Computed values

grain-boundary diffusion of Co along the (11-21)[1-100] symmetric tilt boundary of hcp Ru was studied in r2SCAN meta-GGA (remark: this method missed its lab check), where its segregation energy from its most stable site in bulk Ru (negative if bound) equals -0.39 eV.